Simulation summary

1. BiCm₃Ru₄O₁₄ (space group C2, no. 5): r2SCAN per-atom curium 5f orbital population (occupied states) 7.1, centre of the filled Cm 5f band with respect to the valence band maximum -1.99 eV, Ru 4d PDOS per atom integrated over occupied states 5.9, centroid of the occupied Ru 4d PDOS (E_VBM = 0) -3.53 eV, O 2p PDOS per atom integrated over occupied states 4.8, centroid of the occupied O 2p PDOS (E_VBM = 0) -4.40 eV
2. ammonium lanthanum sulfate (NH₄La(SO₄)₂) (space group P2₁/m, no. 11): r2SCAN La 4f PDOS per atom integrated over occupied states 0.2, centroid of the occupied La 4f PDOS (E_VBM = 0) -2.38 eV, S 3p PDOS per atom integrated over occupied states 1.2, centroid of the occupied S 3p PDOS (E_VBM = 0) -5.91 eV, O 2p PDOS per atom integrated over occupied states 4.8, centroid of the occupied O 2p PDOS (E_VBM = 0) -2.60 eV
3. NiV₂Te₄ (space group C2/m, no. 12): r2SCAN Ni 3d PDOS per atom integrated over occupied states 8.8, centroid of the occupied Ni 3d PDOS (E_F = 0) -2.40 eV, V 3d PDOS per atom integrated over occupied states 3.9, centroid of the occupied V 3d PDOS (E_F = 0) -1.62 eV, Te 5s PDOS per atom integrated over occupied states 1.8, centroid of the occupied Te 5s PDOS (E_F = 0) -11.51 eV
4. barium metatantalate (BaTa₂O₆) (space group P4/mmm, no. 123): r2SCAN Ba 5p PDOS per atom integrated over occupied states 5.9, centroid of the occupied Ba 5p PDOS (E_VBM = 0) -9.84 eV, Ta 5d PDOS per atom integrated over occupied states 2.3, centroid of the occupied Ta 5d PDOS (E_VBM = 0) -3.69 eV, O 2p PDOS per atom integrated over occupied states 5.0, centroid of the occupied O 2p PDOS (E_VBM = 0) -2.28 eV
5. NaCl-type thulium monosulfide: r2SCAN Tm 5d PDOS per atom integrated over occupied states 2.3, S 3p PDOS per atom integrated over occupied states 4.6, centroid of the occupied S 3p PDOS (E_F = 0) -5.91 eV
6. ScHf₂Ni₄Ge₄ (space group Immm, no. 71): r2SCAN Sc 3d PDOS per atom integrated over occupied states 2.0, centroid of the occupied Sc 3d PDOS (E_F = 0) -2.20 eV, Hf 5d PDOS per atom integrated over occupied states 3.1, centroid of the occupied Hf 5d PDOS (E_F = 0) -3.03 eV, Ni 3d PDOS per atom integrated over occupied states 8.9, centroid of the occupied Ni 3d PDOS (E_F = 0) -2.26 eV
7. ZrRh₃In₂ (space group Cmmm, no. 65): r2SCAN Zr 4d PDOS per atom integrated over occupied states 2.8, centroid of the occupied Zr 4d PDOS (E_F = 0) -3.23 eV, Rh 4d PDOS per atom integrated over occupied states 8.4, centroid of the occupied Rh 4d PDOS (E_F = 0) -2.81 eV, In 5s PDOS per atom integrated over occupied states 1.0, centroid of the occupied In 5s PDOS (E_F = 0) -6.94 eV
8. Na6Sr3P4S16 (space group R3m): r2SCAN P 3p PDOS per atom integrated over occupied states 2.8, S 3p PDOS per atom integrated over occupied states 4.9, centroid of the occupied S 3p PDOS (E_VBM = 0) -2.01 eV
9. CsRbIn₂I₆ (space group R3, no. 146): r²SCAN+rVV10 In 5p PDOS per atom integrated over occupied states 1.5, I 5p PDOS per atom integrated over occupied states 5.4, centroid of the occupied I 5p PDOS (E_VBM = 0) -2.40 eV
10. ZrWCr (space group Imma, no. 74): r2SCAN Zr 4d PDOS per atom integrated over occupied states 3.0, centroid of the occupied Zr 4d PDOS (E_F = 0) -1.68 eV, W 5d PDOS per atom integrated over occupied states 5.0, centroid of the occupied W 5d PDOS (E_F = 0) -2.17 eV, Cr 3d PDOS per atom integrated over occupied states 5.1, centroid of the occupied Cr 3d PDOS (E_F = 0) -1.79 eV
11. AgBiCuF6 (space group C2/c): r²SCAN+U Cu 3d PDOS per atom integrated over occupied states 9.1, centroid of the occupied Cu 3d PDOS (E_VBM = 0) -3.99 eV, F 2p PDOS per atom integrated over occupied states 5.7, centroid of the occupied F 2p PDOS (E_VBM = 0) -4.17 eV
12. Ba₂CoN₂ (space group C2/m, no. 12): r2SCAN Ba 5p PDOS per atom integrated over occupied states 5.9, centroid of the occupied Ba 5p PDOS (E_VBM = 0) -13.58 eV, Co 3d PDOS per atom integrated over occupied states 7.4, centroid of the occupied Co 3d PDOS (E_VBM = 0) -2.80 eV, N 2p PDOS per atom integrated over occupied states 4.5, centroid of the occupied N 2p PDOS (E_VBM = 0) -3.05 eV
13. C₁₀H₈CoN₈O₂ (space group P1̄, no. 2): r²SCAN+rVV10 Co 3d PDOS per atom integrated over occupied states 7.2, centroid of the occupied Co 3d PDOS (E_VBM = 0) -2.04 eV, C 2p PDOS per atom integrated over occupied states 2.4, centroid of the occupied C 2p PDOS (E_VBM = 0) -5.75 eV, O 2p PDOS per atom integrated over occupied states 4.6, centroid of the occupied O 2p PDOS (E_VBM = 0) -4.13 eV
14. NaCu3TiS4 (space group P-43m): r2SCAN Cu 3d PDOS per atom integrated over occupied states 9.7, centroid of the occupied Cu 3d PDOS (E_VBM = 0) -1.89 eV, Ti 3d PDOS per atom integrated over occupied states 2.9, centroid of the occupied Ti 3d PDOS (E_VBM = 0) -3.09 eV, S 3p PDOS per atom integrated over occupied states 4.9, centroid of the occupied S 3p PDOS (E_VBM = 0) -3.67 eV
15. LiTlGa₂Cl₈ (space group R3̄, no. 148): r²SCAN+rVV10 Tl 6s PDOS per atom integrated over occupied states 2.0, centroid of the occupied Tl 6s PDOS (E_VBM = 0) -2.40 eV, Tl 6p PDOS per atom integrated over occupied states 0.6, Ga 4s PDOS per atom integrated over occupied states 0.9, centroid of the occupied Ga 4s PDOS (E_VBM = 0) -7.45 eV, Ga 4p PDOS per atom integrated over occupied states 1.5
16. Er9Fe10Ge10 (space group Immm): r2SCAN Er 5d PDOS per atom integrated over occupied states 2.2, centroid of the occupied Er 5d PDOS (E_F = 0) -2.48 eV, Fe 3d PDOS per atom integrated over occupied states 6.7, centroid of the occupied Fe 3d PDOS (E_F = 0) -2.70 eV, Ge 4s PDOS per atom integrated over occupied states 1.4, centroid of the occupied Ge 4s PDOS (E_F = 0) -9.03 eV
17. ZrCuAu2Zn2 (space group P-3m1): r2SCAN Zr 4d PDOS per atom integrated over occupied states 3.3, centroid of the occupied Zr 4d PDOS (E_F = 0) -2.42 eV, Cu 3d PDOS per atom integrated over occupied states 9.8, centroid of the occupied Cu 3d PDOS (E_F = 0) -2.84 eV, Au 5d PDOS per atom integrated over occupied states 9.6, centroid of the occupied Au 5d PDOS (E_F = 0) -5.28 eV
18. Na2SrBr2Cl2 (space group C2/m): r²SCAN+rVV10 Br 4p PDOS per atom integrated over occupied states 5.8, centroid of the occupied Br 4p PDOS (E_VBM = 0) -0.87 eV, Cl 3p PDOS per atom integrated over occupied states 5.8, centroid of the occupied Cl 3p PDOS (E_VBM = 0) -2.16 eV
19. Ca₄AgAu₂ (space group Cm, no. 8): r2SCAN Ag 4d PDOS per atom integrated over occupied states 9.9, centroid of the occupied Ag 4d PDOS (E_F = 0) -5.15 eV, Au 5d PDOS per atom integrated over occupied states 9.8, centroid of the occupied Au 5d PDOS (E_F = 0) -4.88 eV
20. NbPd₁₂Al₃ (space group P4/mmm, no. 123): r2SCAN Nb 4d PDOS per atom integrated over occupied states 3.9, centroid of the occupied Nb 4d PDOS (E_F = 0) -3.29 eV, Pd 4d PDOS per atom integrated over occupied states 9.3, centroid of the occupied Pd 4d PDOS (E_F = 0) -2.98 eV, Al 3p PDOS per atom integrated over occupied states 1.9, centroid of the occupied Al 3p PDOS (E_F = 0) -3.89 eV
21. Sc₄IrCu₂Al (space group R3̄m, no. 166): r2SCAN Sc 3d PDOS per atom integrated over occupied states 1.9, centroid of the occupied Sc 3d PDOS (E_F = 0) -2.16 eV, Ir 5d PDOS per atom integrated over occupied states 8.1, centroid of the occupied Ir 5d PDOS (E_F = 0) -3.03 eV, Cu 3d PDOS per atom integrated over occupied states 9.7, centroid of the occupied Cu 3d PDOS (E_F = 0) -3.24 eV
22. RbKOsCl₆ (space group P312, no. 149): r²SCAN+rVV10 Cl 3p PDOS per atom integrated over occupied states 5.5, centroid of the occupied Cl 3p PDOS (E_VBM = 0) -3.17 eV
23. SrLa₃Cu₄O₁₀ (space group Pm, no. 6): r2SCAN La 5d PDOS per atom integrated over occupied states 1.2, centroid of the occupied La 5d PDOS (E_F = 0) -3.73 eV, La 4f PDOS per atom integrated over occupied states 0.2, centroid of the occupied La 4f PDOS (E_F = 0) -2.69 eV, Cu 3d PDOS per atom integrated over occupied states 9.2, centroid of the occupied Cu 3d PDOS (E_F = 0) -2.98 eV
24. Na₂OsCdH₆ (space group P3̄m1, no. 164): r2SCAN Os 5d PDOS per atom integrated over occupied states 7.6, centroid of the occupied Os 5d PDOS (E_VBM = 0) -1.49 eV, Cd 4d PDOS per atom integrated over occupied states 10, centroid of the occupied Cd 4d PDOS (E_VBM = 0) -8.12 eV, H 1s PDOS per atom integrated over occupied states 1.3, centroid of the occupied H 1s PDOS (E_VBM = 0) -3.55 eV